{"compound": "Ag2Al9La3", "space_group": "Immm", "method": "r²SCAN", "density of states at the Fermi energy [per eV per atom]": 0.41}
{"compound": "BaLaPt10", "space_group": "Pmmm", "method": "r²SCAN", "density of states at the Fermi energy [per eV per atom]": 0.65}
{"compound": "LaPd6Al12", "space_group": "R-3m", "method": "r²SCAN", "density of states at the Fermi energy [per eV per atom]": 0.32}
{"compound": "CoIr5Ga6", "space_group": "Cmmm", "method": "r²SCAN", "density of states at the Fermi energy [per eV per atom]": 0.24}